First-principles data

perovskite CaTiO3 with 1 Sc for Ti and 1 interstitial H in 8 formula units, lowest arrangement found, stress-free, space group P1, pseudocubic axes a ≤ b ≤ c by LDA (remark: not checked against measurements; includes local shifts around the defects) -> avg. Ti polar shift ∥ a 0.005 angstrom, mean polar displacement Δ_Ti along b 0.003 angstrom, avg. Ti polar shift ∥ c 0.056 angstrom
Hf(NH<sub>2</sub>)(HI)I* formation from Hf(NH<sub>3</sub>)I<sub>2</sub>* on Hf/N-terminated HfN(100) by harmonic transition-state theory on optB88-vdW//rev-vdW-DF2 (remark: the same calculation in rev-vdW-DF2 missed its lab check on barriers; only an estimate, as no saddle converged) -> log10 k<sub>f</sub>(200 °C) in s⁻¹ -1.5, log10 k<sub>f</sub>(300 °C) in s⁻¹ 1.0, log10 k<sub>f</sub>(400 °C) in s⁻¹ 2.8, log10 k<sub>b</sub>(300 °C) in s⁻¹, backward reaction 11.1
rocksalt-structured ZnO with substitutional Ge (2.08% of cation sites) and charge-compensating cation vacancies (2.08% of cation sites), stress-free, one quasi-random Zn46GeO48 cell by r2SCAN (remark: the same calculation in r2SCAN+rVV10 missed its lab check) -> energy relative to the wurtzite phase 165.9 meV per formula unit
(110) CuCl surface, ligand transfer Cl* + Hdmae → dmae* + HCl (dmae = 2-dimethylaminoethoxide), which hands dmae to a top Cu atom (originally bonded to 3 Cl), 1.60 nm² cell by HSE06-D3(BJ)//r2SCAN+rVV10 (remark: r2SCAN+rVV10 missed its lab check on barriers; a bond has opened before the start, over an unknown barrier; a lower path may exist; other bonds change too; the saddle may be that of another motion; the whole slab distorted, so it may not be the real surface) -> activation barrier relative to the adsorbed state 2.10 eV
α-cristobalite SiO<sub>2</sub>(101) with 4.9 F per nm² and adsorbed RuO<sub>4</sub>, coverage 0.61 per nm², intact by rev-vdW-DF2//r2SCAN+rVV10 (remark: not checked against measurements) -> E<sub>ad</sub> (negative values indicate attraction to the surface) -0.26 eV
cleavage of Si-O in Si(CF<sub>3</sub>)(OH)<sub>2</sub>-OSiH<sub>3</sub> by HF in water, Si(CF<sub>3</sub>)(OH)<sub>2</sub>-OSiH<sub>3</sub> being a cluster model of either a low-k film or a silane monolayer, 3 further explicit waters, etchant at 1 mol/L, associative path by ωB97M-V/SMD//B3LYP-D4 (remark: this method missed its lab check; in ωB97M-V/SMD it lies below a neighboring minimum, so is no barrier from that side) -> ΔG‡(TS2, H transfer) measured from the separated reactants at 25 °C 25.3 kJ/mol, Gibbs free energy change from the isolated reactants to transition state 3 (silicon–oxygen bond scission) at 25 °C 22.9 kJ/mol
C interstitial near the nitrided SiO<sub>2</sub>/4H-SiC interface on the polar faces, 5.6 Å into the amorphous SiO2 from interface 1, the Si face, (0001), of 4H-SiC against nitrided SiO2, bonded to 1 O + 1 Si at charge +2, bonded to 1 O + 2 Si at charge -1 by HSE06 (remark: one site in one model) -> net spin moment of the cell at charge 0 0.00 μB, minimum bond length at the C atom (C–O bond), charge state 0 1.221 angstrom, IAO partial charge on C (charge state 0) -0.19 e
ionization of [Cr(C<sub>2</sub>H<sub>3</sub>O<sub>2</sub>)(H<sub>2</sub>O)<sub>5</sub>]²⁺ in water to H⁺ and the conjugate base [Cr(C<sub>2</sub>H<sub>3</sub>O<sub>2</sub>)(OH)(H<sub>2</sub>O)<sub>4</sub>]⁺, ligand, in any protonation state: acetate by ωB97M-V/SMD//B3LYP-D4 with 12 explicit outer waters (remark: this method missed its lab check; the method's mean absolute error on like measurements is 1.6 log units) -> acid ionization constant (pK_a) at 25 °C 4.0, ΔG°_rxn(25 °C) 22.6 kJ/mol
H<sub>2</sub>O<sub>2</sub>-induced Si–C bond oxidation in aqueous medium for a cluster mimicking low-k SiOC:H (Si(OSiH<sub>3</sub>)(OH)<sub>2</sub>-CH<sub>3</sub>), 3 further explicit waters, etchant at 1 mol/L, multistep oxidation by PBE0-D3(BJ)/SMD//B3LYP-D4 (remark: this method missed its lab check) -> activation free energy at 25 °C (largest rise from the reactants or any earlier minimum) 155.0 kJ/mol, common logarithm of the transition-state theory (TST) rate per bond per second in 1 molar etchant at 25 °C -14.4
cubic Dy2O3 [Ia-3], Ru on the Dy site, substitutional site 8a, coordination number 6 with O ligands, mean bond length at the site 2.28 Å by r2SCAN with HSE06 band edges (remark: a further charge may be stable) -> lowest stable defect charge state -3 e
iron (Fe) [Im-3m], cleavage fracture along a (110) sheet of H_i defects, 4.55 H per nm² or 1 per 4 primitive cells of the plane, neutral cell, cut between atomic planes 1.97 Å apart by PBEsol -> cohesive stress at a rigid separation of 0.25 Å 30.1 GPa, cohesive stress at a rigid separation of 0.45 Å 38.1 GPa, cohesive stress at a rigid separation of 0.53 Å 38.7 GPa, cohesive stress at a rigid separation of 0.65 Å 37.8 GPa, cohesive stress at a rigid separation of 0.9 Å 31.9 GPa, cohesive stress at a rigid separation of 1.4 Å 17.9 GPa
β-silicon carbide, boron-aluminum pair (B<sub>Si</sub>–Al<sub>Si</sub>), in its lowest form at each charge by r2SCAN (remark: not checked against measurements) -> acceptor ionization energy (0/-1) 0.28 eV, pressure coefficient of ε(0/-1) − E<sub>V</sub> -6 meV/GPa, pressure derivative of the (0/-1) level depth below the conduction-band minimum 3 meV/GPa
amorphous GaZnO_x (Ga/Zn = 1/2), Zn atom (bonded to 4 O; 2.48 Å from the defect) at interstitial H (charge +1; as a hydroxyl; nearest metals Zn at 2.5 Å, Ga at 2.5 Å, Zn at 2.6 Å, Zn at 2.9 Å and Zn at 3.1 Å) by r2SCAN (remark: such values missed their lab check; a learned potential made the glass) -> ⁶⁷Zn quadrupolar coupling constant C_Q 28.6 MHz, asymmetry η<sub>Q</sub> of the quadrupole coupling tensor 0.23
CO adsorbed on the Al(CH<sub>3</sub>)-precovered (6.6 nm⁻²), Al/Co-terminated CoAl(110) surface, 0.91 nm² cell by RPBE//rev-vdW-DF2 (remark: the same calculation in rev-vdW-DF2 missed its lab check on clean surfaces) -> adsorption energy, with more negative values meaning stronger binding -0.99 eV, adsorption energy penalty vs. the clean surface (positive = weaker binding) 0.91 eV
fully passivated Si(100)-2×1 with one NH<sub>2</sub> on each dimer atom along one side of the row and one H on each along the other, band of the bend of SiH bonded to three Si (mixed with the wag of NH2 bonded to Si; 2 modes per cell) at the reacting site after the step N-H* + SiMe3(NMe2) → N-SiMe3* + HNMe2, 1.2 nm² cell by rev-vdW-DF2 (remark: the product may have lower forms) -> intensity-weighted band center in the harmonic approximation 592 cm-1
amorphous GaZnO_x (Ga/Zn = 5/1), O atom (bonded to 2 Ga and 1 Zn at 1.80 to 2.07 Å), defect-free, quenched sample 4 by r2SCAN with semicore states (remark: such values missed their lab check; a learned potential made the glass) -> ¹⁷O quadrupolar coupling constant C_Q -4.05 MHz
pre-reaction complex of the gas-phase ligand exchange ScHBr<sub>2</sub> + AlH<sub>3</sub> → ScH<sub>2</sub>Br + AlH<sub>2</sub>Br, singlet by ωB97X-D3(BJ) -> Al–Br distance (bond formed in the reaction) 4.50 angstrom, MBO of the Al–Br bond that forms in the reaction 0.00
I-loss step SiBrI* → SiBr* + I* on the ScSi(010) slab (Sc/Si-terminated, bulk cell edges c < a < b) by harmonic transition-state theory on RPBE//rev-vdW-DF2 (remark: an adsorbate has partly split; no saddle was found on the path; further bonds break past the saddle) -> log10 k<sub>b</sub> (s⁻¹ per site, unit coverages) at 300 °C -0.9
InAlP2 (P-4m2) with Mg on 3.12% of the In sites (3.4×10²⁰ cm⁻³), ordered alloy, periodic array of neutral dopants, at the undoped r2SCAN lattice, no spin-orbit coupling by r2SCAN (remark: the same calculation in HSE06 missed its lab check) -> calculated change in the gap between the host-like VBM and CBM on doping 0.002 eV
clean Y<sub>2</sub>O<sub>3</sub>(111), bixbyite (D5_3) structure, reaction Y* + 3 HCl(g) + 2 THF(g) → Y vacancy holding 3 H + YCl3(THF)2(g) at a top Y atom (originally bonded to 5 O), 1.94 nm² cell by rev-vdW-DF2//r2SCAN+rVV10 (remark: not checked against measurements) -> overall reaction energy per atom removed -2.70 eV
Ge–Ge bond rupture on OH⁻ attack in aqueous medium (germanium represented by the cluster GeH<sub>2</sub>(GeH<sub>3</sub>)–GeH<sub>3</sub>), no further explicit waters, etchant at 1 mol/L, associative path by DLPNO-CCSD(T)/CBS//B3LYP-D4 plus ωB97M-V/SMD solvation (remark: this method missed its lab check; with so few waters the separated reactants lie too high, so the etchant seems too reactive) -> Gibbs free energy of the product complex relative to the separated reactants at 25 °C 28.8 kJ/mol
HZO (HfZrO<sub>4</sub>) [Pc], vacancy-lanthanum pair (V<sub>O</sub>–La<sub>Hf</sub>), an ordered alloy, in its lowest form at each charge by HSE06 (remark: the supercell may bias an open shell's anisotropy; not checked against measurements) -> ε(+1/0) − E<sub>VBM</sub> at ΔV/V = -1.5% (hydrostatic) 3.928 eV, ε(+1/0) − E<sub>VBM</sub> at ΔV/V = +1.5% (hydrostatic) 3.924 eV, defect level E(+1/0) − E<sub>v</sub>, (001) biaxial strain of -2% 3.979 eV, defect level E(+1/0) − E<sub>v</sub>, (001) biaxial strain of +2% 3.896 eV, (+1/0) charge transition level above the VBM at -1% strain under uniaxial stress along [100] 3.895 eV, (+1/0) charge transition level above the VBM at +1% strain under uniaxial stress along [100] 3.950 eV
As-substituted SnO<sub>2</sub> (P42/mnm, 2.08% of the Sn sublattice, dopant concentration 5.7×10²⁰ cm⁻³), periodic array of neutral dopants, at the undoped r2SCAN lattice, no spin-orbit coupling by TASK on r2SCAN geometries (remark: not checked against measurements) -> doping-induced energy shift of the bottom level of the split CB edge manifold -0.215 eV, spectral weight carried by the lowest level arising from the conduction-band-edge splitting 91 %, ΔE of the second-lowest split CBM level (doped minus undoped) 1.518 eV, spectral weight of the second-lowest level of the split conduction band edge 7 %
AlIr [Pm-3m], Br bound to the Al vacancy by r2SCAN+rVV10 on rescaled r2SCAN geometries (remark: not checked against measurements; the real crystal is probably full of vacancies, unlike this ideal one; the small cell strains the interstitial, raising its energy) -> log10 of the vacancy concentration per host atom required to trap 50% of the Br at 100 °C -74.8, log10 of the vacancy concentration per host atom required to trap 50% of the Br at 400 °C -41.3, log10 of the vacancy concentration per host atom required to trap 50% of the Br at 800 °C -25.7
rutile SnO2 [P42/mnm], Tc on Sn's site, charge +1, spin 1, about C2h symmetry, nucleus: Sn with 6 O at 2.05 to 2.13 Å, 3.74 Å from the atom with the most spin, mean of 2 alike by HSE06 (remark: the isotropic part lacks core polarization) -> A(¹¹⁹Sn) principal value (smallest in magnitude) -39.4 MHz, ¹¹⁹Sn HFC tensor principal value (second largest in magnitude) -39.7 MHz, A(¹¹⁹Sn) principal value (largest in magnitude) -47.2 MHz
gaseous TeH(SiMe3), name: hydrido(trimethylsilyl)tellurium by G0W0@ωB97X-D3(BJ)//ωB97X-D3(BJ) (remark: not checked against measurements) -> binding energy of occupied level 2 counted down from the HOMO, degenerate levels counted once 9.7 eV, binding energy of occupied level 3 counted down from the HOMO, degenerate levels counted once 11.2 eV, binding energy of occupied level 4 counted down from the HOMO, degenerate levels counted once 12.1 eV, binding energy of occupied level 5 counted down from the HOMO, degenerate levels counted once 13.9 eV, binding energy of occupied level 6 counted down from the HOMO, degenerate levels counted once 14.1 eV, binding energy of occupied level 7 counted down from the HOMO, degenerate levels counted once 14.6 eV
amorphous In-Ga-Zn oxide (In:Ga:Zn = 3:2:1), In atom (bonded to 6 O; 3.75 Å from the defect) at interstitial H (charge -1; as H on metal; nearest metals In at 1.8 Å, In at 2.2 Å, Ga at 3.0 Å, Zn at 3.6 Å and In at 3.7 Å) by HSE06 on r2SCAN geometries (remark: such values missed their lab check, which had only other elements; a learned potential made the glass; usually not the lowest form at this charge; includes a lasting rearrangement of the glass) -> C_Q(¹¹⁵In) 308 MHz
rutile titanium dioxide [P4<sub>2</sub>/mnm], substitutional mercury impurity at the titanium site (Hg<sub>Ti</sub>), net spin 0 μB at charge +2 and 1 μB at charge +1 by HISS (remark: one charge is never the lowest (negative U); depends on the cell's size; such barriers missed their lab check, and real ones can be far lower) -> classical e⁻ capture barrier (CCD curve crossing, q<sub>initial</sub> = +2) 0.52 eV, electron capture barrier from Marcus theory (initial charge state +2) 0.63 eV
ZnInGaO4 [R3m], Ag on Ga's site, ordered model, neutral by PBEsol (remark: its small supercell probably lowers the symmetry) -> separation between silver and its 5th closest neighboring oxygen atom 2.12 angstrom, bond-stretching force constant k between Ag and its 5th closest O atom 4.7 eV/Å²
scandium trialuminide (Al<sub>3</sub>Sc) [Pm-3m], Hf randomly substituted for Sc, 2.9 per 100 lattice sites, or 12% of the Sc sites by PBEsol -> ρ 3.48 g cm⁻³, volume change relative to the perfect crystal with the same number of lattice sites (uncertainty at least 0.5 percentage points) -0.5 %
amorphous In-Ga-Zn oxide (In:Ga:Zn = 1:3:6), Ga atom (bonded to 4 O; 3.32 Å from the defect) at an O vacancy holding one H (charge +1; as H on metal; the missing O was bonded to 4 Zn; nearest metals Zn at 2.0 Å, Zn at 2.0 Å, Zn at 2.9 Å, Zn at 2.9 Å and Zn at 3.3 Å) by HSE06 on r2SCAN geometries (remark: such values missed their lab check; a learned potential made the glass) -> gallium-71 quadrupolar coupling C_Q 18.3 MHz
bare amorphous Al2O3, surface Al atom (bonded to 5 O; 2.4 Å below the adsorbate-free surface's top heavy atom; one of 2 alike) beside intact adsorbed pyridine, coverage 0.90 per nm² by HSE06 ΔSCF on r2SCAN+rVV10 geometries (remark: one small patch, and a learned potential made the glass; a bond of the surface opens) -> ΔE<sub>B</sub>(Al 2p3/2) relative to the substrate line 0.13 eV